linzhiite (FeSi2), (001) face, 5.1 Å film
functional: TM
remark: doubtful: it includes the strain energy of another functional's geometry
surface energy: 2.41 J/m2

ZrVNi in Amm2
functional: r²SCAN
lattice constant a: 8.341 Å
lattice constant b: 5.050 Å
lattice constant c: 8.627 Å

PbCd3S4(010) surface in Cm, 10.5 Å film
functional: GGA-PBEsol
electron affinity: 3.81 eV

LiLuNiGe in F-43m
functional: OFR2
calculated widest gap near the Fermi level: 0.630 eV
calculated gap between filled and empty levels: 0.630 eV

Zr5Te4 in I4/m
functional: AM05
density of states within about 0.4 eV of the Fermi level: 0.682 states/eV per atom

Cd6HgS4Se3 in R3m, In substituting for Cd (site 4 of 6), 1 in 18
functional: HSE
calculated widest gap near the Fermi level: 0.882 eV
calculated gap between filled and empty levels: 0.000 eV

Ir2Ni3Cu3Al8 in P4mm, substitutional Zn impurity at the Cu site (next to 8 Al, 1 Cu and 5 Ir), 1 in 6
functional: r²SCAN
density of states within about 0.4 eV of the Fermi level: 0.324 states/eV per atom

Pd4In3Al in P4/mmm, neutral antisite Pd on the Al sublattice, 32-atom cell
functional: HISS
density of states within about 0.4 eV of the Fermi level: 0.264 states/eV per atom